{"formula": "gaseous [MgBr2]2", "case": "name: magnesium dibromide dimer", "xc": "B2GP-PLYP-D3(BJ)//ωB97X-D3(BJ)", "vertical ionization energy [eV]": 10.31}